- abstraction reaction SiH3N(CH3)2 + Br → SiH2N(CH3)2 + HBr in the gas phase: ωB97X-D3(BJ) Br–H internuclear separation for the new bond in the second-listed product 1.42 Å, Mayer bond order of the new Br-H bond in the second product 0.99, net charge on Br in the second product from Hirshfeld population analysis -0.10 e
- Hf0.5Zr0.5O2:Ce (Pca2₁, Ce on 12.5% of cation sites), in-plane lattice fixed to the polar phase's (111) plane at -2% biaxial strain, most stable orientation of this phase, one Hf14Zr14Ce4O64 special quasirandom structure: PBEsol (remark: not checked against measurements) ΔE relative to the polar Pca2_1 film -0.3 meV per formula unit
- iridium monosilicide (Pnma, orthorhombic), free-standing 0.83 nm thick (101) film, 12-atomic-layer slab, both surfaces Ir-terminated, unrelaxed spacing of 0.21 Å to the subsurface Si layer, T = 300 K, transport along [010]: r²SCAN (remark: not checked against measurements; magnetic here, unlike the bulk, perhaps spuriously; functionals differ widely on its moments) Sharvin conductance per unit width with E_F shifted by -0.2 eV 6.33 G₀/nm, Sharvin conductance per unit width with E_F shifted by -0.1 eV 6.70 G₀/nm, Sharvin conductance per unit width with E_F shifted by +0.1 eV 7.39 G₀/nm, Sharvin conductance per unit width with E_F shifted by +0.2 eV 7.64 G₀/nm
- AlCl2I* → AlCl2* + I* on the Al-terminated D0₂₃ ZrAl3(110) surface: harmonic transition-state theory on r²SCAN+rVV10//rev-vdW-DF2 (remark: the same calculation in rev-vdW-DF2 missed its lab check on barriers; the saddle is mainly another motion than the bond's breaking) decadic logarithm of the forward rate coefficient in s⁻¹ at 200 °C 11.7, decadic logarithm of the forward rate coefficient in s⁻¹ at 300 °C 11.8, decadic logarithm of the forward rate coefficient in s⁻¹ at 400 °C 11.9, base-10 logarithm of the per-site reverse rate constant in s⁻¹ at 300 °C and unit coverages 10.4, base-10 logarithm of the reactive sticking coefficient at 300 °C 0.0
- amorphous indium-zinc oxide (1:5 In:Zn), O atom (bonded to 2 In and 2 Zn; 3.18 Å from the defect) at an O vacancy (charge +2; the missing O was bonded to 1 In and 3 Zn; nearest metals Zn at 2.4 Å, Zn at 2.5 Å, Zn at 2.7 Å, Zn at 3.1 Å and In at 3.1 Å): r²SCAN (remark: not checked against measurements; a learned potential made the glass; includes a lasting rearrangement of the glass; without the cell's charged background, about 0.2 eV higher per unit of positive charge; with the core hole its sign may differ) initial-state chemical shift of the O 1s binding energy from its mean in the defect-free film 0.48 eV, initial-state ΔBE(O 1s) vs. the same atom without the defect 0.26 eV
- rhodium aluminide (Pm-3m, cubic), vacancy-mediated migration of Li, at an Al lattice site with a paired Al vacancy, rich limits bounded by the pure elements or by spontaneously forming vacancies, no competing compounds included: optB86b-vdW on r²SCAN geometries (remark: the same calculation in r2SCAN missed its lab check; may not be converged with the cell's size; diffusion in real samples may be far faster) activation energy for diffusion including vacancy formation in the rhodium-rich limit 2.26 eV, activation energy for diffusion including vacancy formation in the aluminum-rich limit 3.99 eV
- inward diffusion of N at the Al-terminated Al3Ta(110) surface, 1.4 N atoms/nm², from its most stable site up to 2.15 Å deep to that 2.15 to 5 Å deep: RPBE on rescaled rev-vdW-DF2 geometries (remark: not checked against measurements) overall barrier height excluding zero-point energy 1.22 eV
- fluorinated (0001) surface of α-Al2O3 with 15.3 bridging F per nm², recoil ejection of AlF from the surface, one trajectory at a recoil energy of 7.416 eV, collective outward-normal kick to AlF including bridging ligands, 3 Al-O, 2 Al-F and 1 F-Al surface bonds, Al 0.84 Å below the highest atom, 1.37 nm² cell, 0 K, departing species defined as the kicked atoms and any ligands hanging on them, excluding any that split off: r²SCAN molecular dynamics (remark: may be off, as the trajectory didn't conserve energy well) m_sph of the departing fragment at t = 154.67 fs 0.00 μB
- Mg cluster with 5 atoms on Pt(111), not reacted with the substrate: RPBE (remark: the same calculation in r2SCAN+rVV10 missed its lab check) heaped or upright minus flat-lying energy difference 1.20 eV
- perovskite CaTiO3 with 1 Bi_Ca and 1 Na_Ca substitutions in 8 formula units, lowest-energy configuration found, zero stress, space group Pm, pseudocubic axes with a ≤ b ≤ c: r²SCAN+rVV10 (remark: not checked against measurements) cell parameter a 3.809 Å, cell length b 3.816 Å, c-axis lattice constant 3.829 Å, cell volume per formula unit 55.63 Å³
- 4H-silicon carbide, Ga–O complex (Ga_Si–O_i), 4H polytype, charge 0, Cs symmetry, atom: the defect's O, with 1 C, 1 Si and 1 Ga as neighbours: r²SCAN on-site force constant along the stiffest axis (all other atoms fixed) 54.0 eV/Å², second-largest eigenvalue of the single-atom Hessian (all other atoms frozen) 22.3 eV/Å², smallest eigenvalue of the on-site force-constant matrix with all other atoms held fixed 4.77 eV/Å²
- exchange reaction ReF6(g) + SiCl4(g) → ReClF5(g) + SiCl3F(g): PW6B95-D3(BJ)//ωB97X-D3(BJ) (remark: not checked against measurements; strong spin-orbit coupling is left out) ΔH_rxn at 298 K -47.1 kJ mol⁻¹
- the reaction CHCCCHCO* → CHCCCH* + CO* on Ir(100): RPBE//rev-vdW-DF2 activation barrier relative to the adsorbed reactant 0.30 eV
- gallium phosphide, interstitial As atom: DD-RSH-CAM (remark: a lower state may be missing; the guest may have taken a host atom's site; this method missed its lab check on levels) emission linewidth at 300 K for hole capture by the -1 charge state 0.28 eV
- Mg at the symmetric (11-23)[1-100] tilt GB in Ru (hcp), sitting substitutionally on Ru positions, solute excess counted as 1.21 solute atoms per nm²: r²SCAN + Landauer transport (remark: this method missed its lab check on pure metals' clean boundaries; may not be converged) change in specific resistance relative to the clean grain boundary 0.016 fΩ m², specific resistance 0.665 fΩ m², average probability of electron reflection 53.7 %, area-normalized Landauer conductance 0.8069 ×10¹⁵ S/m²
- rutile titanium dioxide, Al–H complex (Al_Ti–H_i), q = 0: r²SCAN (remark: such values missed their lab check) initial-state shift in O 1s core-electron binding energy (ΔCEBE) from its perfect-crystal value, for a single atom 2.8 Å from the defect center -0.06 eV, initial-state shift in O 1s core-electron binding energy (ΔCEBE) from its perfect-crystal value, for a single atom 2.9 Å from the defect center -0.22 eV, initial-state shift in O 1s core-electron binding energy (ΔCEBE) from its perfect-crystal value, for a single atom 3.0 Å from the defect center 0.01 eV, initial-state shift in O 1s core-electron binding energy (ΔCEBE) from its perfect-crystal value, for a single atom 3.5 Å from the defect center -0.04 eV, initial-state shift in O 1s core-electron binding energy (ΔCEBE) from its perfect-crystal value, for a single atom 4.3 Å from the defect center 0.17 eV